Calculated properties

Within r²SCAN, Eu(NH3)(BH4)2 [Pnma] is found to have a net moment of 0.47 μB/atom.

Within r²SCAN+rVV10, CsHgGa2I8 [P-3] is found to have a net moment of 0.00 μB/atom.

Bi2FePdO6 [P21/c] was studied in r²SCAN+U, where its net moment equals 0.00 μB/atom.

Within r²SCAN, Y2FeGa3 [P63/mmc] is found to have a net moment of 0.00 μB/atom.

ScCrSi [Pnma] was studied in r²SCAN, where its net moment equals 0.00 μB/atom.

Within r²SCAN+U, CrZrTaO6 [P42nm] is found to have a net moment of 0.00 μB/atom.

CrTi2S4 [C2/m] was studied in r²SCAN, where its net moment equals 0.00 μB/atom.

Within r²SCAN, Cs2RbCu2F7 [I4/mmm] is found to have a net moment of 0.00 μB/atom.

Within r²SCAN, Co4PdAl5 [P4/mmm] is found to have a net moment of 0.00 μB/atom.

BaFe2Se4 [I4/m] was studied in r²SCAN, where its net moment equals 0.00 μB/atom.

Fe7Co [Im-3m] was studied in r²SCAN, where its net moment equals 2.52 μB/atom.

Within r²SCAN+U, MnVO4·H2O [C2/c] is found to have a net moment of 0.00 μB/atom.